## low-density amorphous InGaZnO4 (5.24 g/cm³), Zn atom (neighbours O at 1.87, 1.90 and 1.94 Å; nearest metal Ga at 3.12 Å; 3.5 Å from the defect) at interstitial H (charge +1; as a hydroxyl; nearest metals Zn at 2.5 Å, In at 2.7 Å, Ga at 3.2 Å, Ga at 3.4 Å and Zn at 3.5 Å)
r2SCAN ΔSCF results
remark: not checked against measurements; a learned potential made the glass; without the cell's charged background, about 0.2 eV higher per unit of positive charge
XPS chemical shift ΔE_b of the Zn 2p level relative to its mean in the defect-free film: 1.02 eV